- AuBi2 (Pa-3): r²SCAN+rVV10 L* value 85, a* value 4, CIELAB b* -1, colour coordinate C* (CIELAB) 4
- Sc3AsN (Cmcm): DFT (r2SCAN) L* value 63, a* value 8, CIELAB b* -1, colour coordinate C* (CIELAB) 8
- Cs3Pb2Cl9 (P-3m1): r²SCAN+rVV10 L* value 38, a* value 10, CIELAB b* 5, colour coordinate C* (CIELAB) 11
- La2Rh4PtSn3 (P-4m2): DFT (r2SCAN) L* value 77, a* value 2, CIELAB b* 4, colour coordinate C* (CIELAB) 5
- InGa5Al (P4/mmm): DFT (r2SCAN) L* value 95, a* value 0.00, CIELAB b* 0.00, colour coordinate C* (CIELAB) 0.00
- MgNiIn (P21/m): DFT (r2SCAN) L* value 74, a* value 4, CIELAB b* -1, colour coordinate C* (CIELAB) 4
- La4SbTeSe2 (Imma): r²SCAN+rVV10 L* value 56, a* value -6, CIELAB b* -4, colour coordinate C* (CIELAB) 7
- Zr6MoBi2 (P-62m): DFT (r2SCAN) L* value 77, a* value 0.00, CIELAB b* 2, colour coordinate C* (CIELAB) 2